When the In_Hf-v_O complex in monoclinic HfO2 in P2_1/c, monoclinic (charge -2, spin 1/2, on the O site with 3 Hf at a mean 2.08 Å, about C1 symmetry, nucleus: O with 4 Hf at 2.13 to 2.26 Å, 2.2 Å from the atom with the most spin) is calculated with hybrid DFT (HSE06), the a_iso(¹⁷O) is -2.20 MHz, the A_dip(¹⁷O) (A∥ = A_iso + 2A_dip) is -6.13 MHz, the quadrupolar coupling constant χ of oxygen-17 is -0.29 MHz, the η is 0.63, the net spin within the atom's Voronoi cell is 0.076 electrons and the local p-channel spin population (PAW-sphere projection) is 0.018 electrons.
When the C_Si-Ge_Si complex in α-quartz SiO2 in P3_221, trigonal (charge -1, spin 1/2, about C1 symmetry, nucleus: O with 1 Si at 1.60 Å and 1 Ge at 1.90 Å, 1.9 Å from the atom with the most spin) is calculated with hybrid DFT (HSE06) (remark: this charge is never the stable one), the a_iso(¹⁷O) is -115 MHz, the A_dip(¹⁷O) (A∥ = A_iso + 2A_dip) is -30.3 MHz, the net spin within the atom's Voronoi cell is 0.181 electrons, the N_s↑ − N_s↓ in the atom's PAW sphere is 0.014 electrons and the local p-channel spin population (PAW-sphere projection) is 0.145 electrons.